Calculated properties

- YSc2InN (space group P4/mmm), +0.75% uniaxial strain along [110]: GGA-PBEsol V/N 18.8 Å^3/atom
- Mg2Si2P3Bi (space group C2): r²SCAN V/N 23.3 Å^3/atom
- ordered Al$_{0.75}$Ga$_{0.25}$P$_{0.25}$As$_{0.5}$Sb$_{0.25}$ (space group P1): GFN1-xTB (tight binding) V/N 22.9 Å^3/atom
- Al$_{2}$Co$_{7}$ (space group P$\bar{3}$m1): GGA-PBEsol V/N 10.9 Å^3/atom
- IrMgTiZn (space group F$\bar{4}$3m): r²SCAN+rVV10 V/N 15.0 Å^3/atom
- LiIrBi2O6 (space group R3), -1.2% biaxial strain in the (11-20) plane: PET-OMat-S (machine-learned potential) V/N 13.0 Å^3/atom
- Lu3Bi2SbO6 (space group C2/m): r²SCAN V/N 17.3 Å^3/atom
- thallium metaniobate (space group R3m): HSE12 V/N 13.8 Å^3/atom
- AlBN$_{2}$ (space group Pc), +1% uniaxial strain along [001]: r²SCAN+rVV10 V/N 9.0 Å^3/atom
- ordered Cd$_{0.8}$Zn$_{0.2}$Se (space group R$\bar{3}$m): MACE-MPA-0 (machine-learned potential) V/N 22.8 Å^3/atom
- In$_{3}$MgO (space group Pm$\bar{3}$m): HSE V/N 22.5 Å^3/atom
- Ru2Co2Ni (space group P2/m), -2% biaxial strain in the (001) plane: HSE (remark: doubtful) V/N 12.5 Å^3/atom